Simulation summary

[r2SCAN+rVV10] vacancy-compensated Lu-doped Pca2₁ ZrO2, Lu on 6.25% of cation sites and vacancies on 1.56% of O sites, polar-phase (111) in-plane lattice, ε∥ = -2%, this phase in its lowest-energy epitaxial orientation, single quasirandom Zr30Lu2O63 supercell: Q_Bader(Lu), mean = 2.20 e, Q_Bader(Zr), mean = 2.68 e, Q_Bader(O), mean = -1.35 e